Calculated properties

We ran transition-state theory on ωB97M-V//r²SCAN+rVV10 on the reaction Ru(tmm)(CO)3 → Ru(tmm)(CO)2* + CO (Ru(tmm)(CO)3 = tricarbonyl(trimethylenemethane)ruthenium) at a full inhibitor layer of methanesulfonic acid (bound by MeSO3H + NH2* → CH3SO3* + NH3; 3.4 per nm²) on amorphous Si3N4 with 4.3×10¹⁴ cm⁻² NH2 and 4.3×10¹⁴ cm⁻² NH (surface cell area 1.16 nm², p = 10 Pa) (remark: not checked against measurements; from a constrained structure, not a true saddle; its edge-sharing tetrahedra may be unusually reactive; one patch of a glass that a learned potential made; the final products' energy is unknown; the slab has a lower form; with estimated vibrations) and found that its log10 of the net turnover frequency in s⁻¹ at 150 °C, neglecting competing reactions is -36.3, its log10 of the net turnover frequency in s⁻¹ at 250 °C, neglecting competing reactions is -29.4 and its log10 of the net turnover frequency in s⁻¹ at 350 °C, neglecting competing reactions is -24.7. When the reaction Mo(CO)6 → Mo(CO)5* + CO at a full inhibitor layer of butyltrihydroxysilane (bound by Si(nBu)(OH)3 + H* → SiC4H11O2* + H2O; 2.8 per nm²) on amorphous SiO2 with 4.1 OH per nm² (1.45 nm² cell, gas at 10 Pa) is calculated with transition-state theory on optB88-vdW//r²SCAN+rVV10 (remark: not checked against measurements; from a constrained structure, not a true saddle; one patch of a glass that a learned potential made; the slab has a lower form; with estimated vibrations), the log10 of the net turnover frequency in s⁻¹ at 150 °C, neglecting competing reactions is -15.0, the log10 of the net turnover frequency in s⁻¹ at 250 °C, neglecting competing reactions is -11.8 and the log10 of the net turnover frequency in s⁻¹ at 350 °C, neglecting competing reactions is -9.7.